DFT results

compound  space group  case  functional  remark  surface energy [J/m²]
Hf₂RhZn(110) surface  No. 123  4.6 Å film  r2SCAN+rVV10+SOC  doubtful: it includes the strain energy of another functional's geometry  2.1